crystal  case  method  remark  shortest Cl_ads–Rh_surf bond distance [angstrom]
SiCl₄ on an otherwise clean Rh(111) surface  undissociated, 1.01 molecules/nm²  rev-vdW-DF2  at best metastable, as a reacted form is lower in r2SCAN+rVV10  2.81